Within rev-vdW-DF2, the transfer of one nitrogen atom from adsorbed MoNCl3 to the Mo/N-terminated β-Mo2N(001) surface to leave adsorbed MoCl3 (remark: a lower path, on which other bonds change too, may exist; a much lower path may exist) is found to have a Mo-N distance in the transition state (breaking bond) of 2.75 Å, a magnitude of the transition state's imaginary frequency (rigid slab) of 66 cm-1, a net Bader charge on the adsorbate in the transition state of -1.84 e and a zero-point correction to the forward barrier of -0.05 eV. Within rev-vdW-DF2, the reaction Mo((CH3)3CN)2(N(CH3)2)2* → Mo((CH3)3CN)(N(CH3)2)2* + (CH3)3CN* on Mo(110) precovered with 3.4 C2H5 per nm² (slab area 1.75 × 10⁻¹⁴ cm² per cell) is found to have a Mo-N distance in the transition state (breaking bond) of 3.38 Å, a magnitude of the transition state's imaginary frequency (rigid slab) of 136 cm-1, a net Bader charge on the adsorbate in the transition state of -1.72 e and a zero-point correction to the forward barrier of -0.04 eV.